Calculated properties

- BiTlS2 [R3m, #160]: BEEF-vdW frequency of the lowest Γ-point optical mode (negative values denote imaginary frequencies) 35.30 cm⁻¹
- ZrHfSc2N2O4 [C2, #5]: DFT (PBEsol) mean atomic volume 12.2 Å³/atom
- PdMo [Pmma, #51]: DFT (PBEsol) mean atomic volume 14.7 Å³/atom
- SnPb2STe2 [P3m1, #156], pressurized to 3 GPa: DFT-LDA (remark: doubtful: the gap is so narrow that the bands may be crossed or inverted) calculated Eg^dir 0.125 eV